DFT results

- SiO2 [#152], α-quartz phase, tensile loading in the [0001] direction, remaining stresses relaxed to zero: DFT-r2SCAN distance between the Si-O neighbours that the load stretches most (at 12.5% tensile strain) 1.622 Å, distance between the Si-O neighbours that the load stretches most (at 13.8% tensile strain) 1.625 Å, distance between the Si-O neighbours that the load stretches most (at 15% tensile strain) 1.627 Å, distance between the Si-O neighbours that the load stretches most (at 17.5% tensile strain) 1.633 Å, distance between the Si-O neighbours that the load stretches most (at 20% tensile strain) 1.639 Å, distance between the Si-O neighbours that the load stretches most (at 22.5% tensile strain) 1.647 Å